DFT results

Measurements on TmAu (Pm-3m) find a = 3.516 Å (CsCl type, 298 K). When CsCl-type TmAu (Pm-3m) is calculated with OFR2, the lattice constant a is 3.496 Å.

Experimentally, LaB6 (Pm-3m) has a = 4.153 Å (cubic, CsCl type). When LaB6 (Pm-3m) is calculated with r²SCAN+D3, the lattice constant a is 4.138 Å.